Calculated properties

Mn4Co8Al2SnSi [C2/m] / SOGGA (remark: doubtful: it includes the strain energy of another functional's geometry) / ΔH$_{f}$: -0.3 eV per atom
TiRuSi (titanium ruthenium silicide) [Pnma, no. 62] / r2SCAN+SOC / ΔH$_{f}$: -0.9 eV per atom
ordered AlP$_{0.4}$Sb$_{0.6}$ [Imm2, no. 44] / DFT (PBEsol) / ΔH$_{f}$: -0.3 eV per atom
Co$_{4}$CN [Fdd2, no. 43] / PET-OMat-S (machine-learned potential) / ΔH$_{f}$: 0.0 eV per atom
Ca$_{5}$Pd$_{4}$Ag intermetallic [P4/mmm, no. 123] / r2SCAN+D3(BJ)-ATM (remark: doubtful: it includes the strain energy of another functional's geometry) / ΔH$_{f}$: -0.6 eV per atom
WMo$_{2}$Ga intermetallic [P4$_{2}$/mmc, no. 131] / vdW-DF2 / ΔH$_{f}$: 0.0 eV per atom
Hg$_{3}$BiI$_{3}$ (mercury bismuth iodide) [Pm, no. 6] / rSCAN (remark: doubtful: it includes the strain energy of another functional's geometry) / ΔH$_{f}$: -0.3 eV per atom
ordered Sc$_{2}$Te$_{0.75}$Se$_{0.25}$ [Amm2, no. 38] / HSE06 hybrid DFT / ΔH$_{f}$: -0.9 eV per atom
LaIrAl2 [Cmcm] / DFT (PBEsol) / ΔH$_{f}$: -0.8 eV per atom
barium metatantalate [C2/m, no. 12] / r2SCAN+D3(BJ)-ATM / ΔH$_{f}$: -3.2 eV per atom
Li$_{4}$IrO$_{5}$ (lithium iridium oxide) [I4/m, no. 87] / SevenNet-0 (machine-learned potential) (remark: doubtful: it relaxed to a cell whose proportions differ from the given one's by over 8%) / ΔH$_{f}$: -1.5 eV per atom
ordered Mg$_{0.25}$Hg$_{0.25}$Zn$_{0.5}$Se$_{0.25}$S$_{0.75}$ [Cm, no. 8] / HSE06 hybrid DFT / ΔH$_{f}$: -0.9 eV per atom